Calculated properties

elemental silicon (Si), complex of H in an interstitial position and a substitutional Ag atom, charge -1, Cs symmetry, local vibrational mode: the highest of 2, mainly a stretch of Si-H; r²SCAN; fraction of the mode's kinetic energy localized on the defect's H atom 0.97; kinetic energy fraction of the mode localized on a Si neighbor at 1.55 Å from the defect H 0.03; angle between ⟨111⟩ and the displacement of the defect H atom 12 degrees
cubic yttrium(III) oxide, complex of the Y vacancy and a Si-on-Y substitution, charge -2, C1 symmetry, local vibrational mode: the 3rd highest of 4, mainly a stretch of O-Si; r²SCAN; mode kinetic energy fraction on O at 1.69 Å from the defect Si atom (higher value of 2 such neighbors) 0.52; fraction of the mode's kinetic energy localized on the defect's Si atom 0.34; fractional contribution to the mode's kinetic energy from the smaller contributor of 2 oxygen atoms 1.69 Å from the defect's silicon 0.03; fraction of the mode's kinetic energy on one O atom 1.64 Å from the defect Si atom 0.03; angle between ⟨110⟩ and the displacement of the defect Si atom 21 degrees
3C-SiC (space group F-43m), interstitial H, 3C polytype, charge +1, Cs symmetry, local vibrational mode: the 2nd highest of 2, a bend or wag of H across its bond to C; r²SCAN; fraction of the mode's kinetic energy localized on the defect's H atom 0.76; kinetic energy fraction of the mode localized on a Si neighbor at 1.78 Å from the defect H 0.10; kinetic energy fraction of the mode localized on a C neighbor at 1.11 Å from the defect H 0.04; angle between ⟨100⟩ and the displacement of the defect H atom 25 degrees
zinc-blende Si0.5Ge0.5 (space group #216), complex of H in an interstitial position and a Sn-on-Ge substitution, an ordered alloy, charge -1, C3v symmetry, local vibrational mode: the 4th highest of 4, mostly of atoms other than the defect's H, in a phonon gap; r²SCAN (remark: the cell may be too small); kinetic energy fraction of the mode localized on a Si neighbor at 1.61 Å from the defect H 0.79; kinetic energy fraction of the mode localized on a Sn atom near the defect 0.08
gallium(III) nitride (GaN), complex of H in an interstitial position and an As-on-N substitution, charge -1, Cs symmetry, local vibrational mode: the 3rd highest of 3; r²SCAN; fraction of the mode's kinetic energy localized on the defect's H atom 0.93; inclination to the c axis of the motion of the hydrogen atom in the defect 19 degrees
cubic indium sesquioxide, complex of H in an interstitial position and a C-on-O substitution, charge +1, C1 symmetry, local vibrational mode: the highest of 6, mainly a stretch of C-H; r²SCAN; fraction of the mode's kinetic energy localized on the defect's H atom 0.93; fraction of the mode's kinetic energy localized on the defect's C atom 0.07; angle between ⟨110⟩ and the displacement of the defect H atom 20 degrees
quartz (silicon dioxide) (space group #154), complex of a S-on-O substitution and a C-on-Si substitution, charge 0, C1 symmetry, local vibrational mode: the 3rd highest of 3, in a phonon gap; r²SCAN (remark: may lie within the host's longitudinal optical band); fraction of the mode's kinetic energy localized on the defect's C atom 0.49; mode kinetic energy fraction on O at 1.39 Å from the defect C atom (higher value of 2 such neighbors) 0.14; kinetic energy fraction of the mode localized on a Si atom near the defect 0.12; fractional contribution to the mode's kinetic energy from the smaller contributor of 2 oxygen atoms 1.39 Å from the defect's carbon 0.06; fraction of the mode's kinetic energy on one O atom 1.37 Å from the defect C atom 0.04; inclination to the c axis of the motion of the carbon atom in the defect 37 degrees
monoclinic indium gallium zinc oxide (InGaZnO4) (space group #10), complex of the O vacancy and a N-on-O substitution, Ga and Zn ordered in rows, charge -1, C1 symmetry, local vibrational mode: the only one, mainly a stretch of Ga-N; r²SCAN; fraction of the mode's kinetic energy localized on the defect's N atom 0.83; kinetic energy fraction of the mode localized on a Ga neighbor at 1.86 Å from the defect N 0.06